BeZn₂S₃ [Imm2, #44], Cu on the Be site, 1-in-5 replacement by DFT-r2SCAN -> computed widest gap near the Fermi level 2.858 eV, computed gap between filled and empty levels 0.000 eV
Al₄Ta₂C₅ [C2/m, #12] by DFT-r2SCAN -> lattice constant a 5.650 Å, lattice constant b 3.262 Å, lattice constant c 13.51 Å
Ti₅PtZn₂ [C2/m, #12], In on the Zn site, 1-in-8 replacement by DFT-PBEsol -> lattice constant a 5.284 Å, lattice constant b 5.593 Å, lattice constant c 8.790 Å, mean distance from the doped site to its 12 nearest neighbours 2.832 Å, change in volume per atom 1.738 %
LuVO₃ perovskite (1 0 0), 8.3 Å slab by DFT-PBEsol -> density of states within about 0.2 eV of the Fermi level 0.524 states/eV per atom, spin polarisation near the Fermi level 99.99 %